Simulation summary

With HSE06@PBE, we obtain for a sheet of GaNbS2Se2 a computed E_gap of 0.95 eV.
Calculations on CoPt3Cu2 (space group P3m1) (-4.5% biaxial strain in the (11-20) plane, other dimensions held) with EAM (force field) yield an E_strained − E_unstrained of 76.25 meV/atom and an average in-plane stress (tensile positive) of -22.91 GPa.
Calculations on a sheet of Bi2Te3 (-1% biaxial strain in its plane) with PBE yield an E_strained − E_unstrained of 1.475 meV/atom and a mean in-plane 2D stress (positive = tensile) of -0.694 N/m.
With MACE-MPA-0 (machine-learned potential), we obtain for InCuO (space group Aem2) (-1% uniaxial strain along [100]) an average volume per atom of 17.4 Å^3/atom.
Calculations on a sheet of WS2 (+2% uniaxial strain in its plane, at right angles to a shortest lattice vector) with Stillinger-Weber (force field) yield an E_strained − E_unstrained of 4.253 meV/atom and a 2D uniaxial stress σ (positive in tension) of 2.388 N/m.
With rigid-ion Morse (force field), we obtain for GeSi₂O₆ (space group C222) (-1% axial strain in the [100] direction) an average volume per atom of 14.8 Å^3/atom.
Calculations on GeSnO₄ (space group Cmmm) with r2SCAN0 yield a computed lowest direct band-gap energy E_dir of 3.637 eV.
With PBE, we obtain for Al₄B₄P₅As₃ (space group P3m1) an E_f of -0.14 eV per atom.
With PBE, we obtain for Zn₅FeTe₆ (space group P3m1) a computed E_gap of 0.00 eV.
With PW91, we obtain for AuCu3-type YIn3 (space group Pm-3m) a density of electronic states g(E) within roughly 0.2 eV on either side of the Fermi level of 0.459 states/eV per atom, an arithmetic mean of the Voigt and Reuss shear moduli of 24.16 GPa, a Young's modulus E in the Hill approximation of 63.07 GPa, a C11 of 84.51 GPa, a C12 of 38.69 GPa and a C44 of 25.03 GPa.
Calculations on Mo₄Zr₈CN₃ (space group P3̄m1) with WC yield a computed E_gap of 0.00 eV.
Calculations on NiCu4 (space group R-3m) with PBEsol yield a lowest optical-branch frequency at the BZ center (negative for an imaginary mode) of 75.85 cm-1.
With LDA, we obtain for TiSi (space group Cmmm) (started as Cmmm) a crystal density of 4.569 g/cm³, an average nearest-neighbor distance of 2.600 Å, a lattice parameter a of 3.587 Å, a lattice constant b of 4.087 Å, a c lattice constant of 3.766 Å and a shortest interatomic distance involving Ti of 2.600 Å. Experiment gives TiSi (orthorhombic, Pnma) a density of 4.34 g/cm³ (printed as specific gravity).
With PBE+D3(BJ), we obtain for AlBNP (space group P6̄m2) a computed E_gap of 0.77 eV.
With PET-OMat-S (machine-learned potential), we obtain for BiFeMn (space group P6̄2m) an E_f of 0.57 eV per atom.
Calculations on Ga₂InSb₃ (space group Imm2) with PBEsol yield a lattice parameter a of 4.417 Å, a lattice constant b of 13.25 Å, a c lattice constant of 6.251 Å, a crystal density of 5.624 g/cm³, an average nearest-neighbor distance of 2.673 Å and a minimum first-shell coordination distance d_min of Sb of 2.648 Å.